Calculated properties

* surface step HCOOH* → HCO* + OH* on Ru (10-15) precovered by 1.8 (EtCp) per nm², cell cross-section 1.69 nm^2: harmonic transition-state theory on r²SCAN+rVV10//rev-vdW-DF2 (remark: the same calculation in rev-vdW-DF2 missed its lab check on clean surfaces' barriers; any barrier to entering the layer is left out) log10 of the reactive uptake coefficient at 300 °C, excluding site blocking by the layer 0.0
* decomposition HCOOH* → HCO* + OH* at 1.2 PhEt nm⁻² precoverage on Mo(321), 1.67 nm² cell, PhEt: ethylbenzene: harmonic transition-state theory on RPBE//rev-vdW-DF2 (remark: any barrier to entering the layer is left out) log10 of the reactive uptake coefficient at 300 °C, excluding site blocking by the layer -0.1
* reaction Rh(cod)(Cp)* → Rh(cyclo[CCHCHCHCH])(cod)* + H* on Rh(211) precovered with 7.3 CO per nm², 1.78 nm² cell, cod: 1,5-cyclooctadiene: harmonic transition-state theory on r²SCAN+rVV10//rev-vdW-DF2 (remark: the same calculation in rev-vdW-DF2 missed its lab check on clean surfaces' barriers; the slab's lower magnetic state isn't used; may be too fast, as any rise to the separated fragments isn't counted) log10 of the reactive uptake coefficient at 300 °C, excluding site blocking by the layer 0.0
* *SiH4 → *SiH3 + *H on Ir(211) predosed with fluorine to 14.6 atoms nm⁻², cell cross-section 1.09 nm^2: harmonic transition-state theory on RPBE//rev-vdW-DF2 (remark: the layer has a lower arrangement that the search missed; counts from the reactant's rearranged layer; the top may be too high, as its layer is in a higher form than the reactant's; the barrier may be too low, as DFT didn't follow the whole path; any barrier to entering the layer is left out) log10 of the reactive uptake coefficient at 300 °C, excluding site blocking by the layer -18.8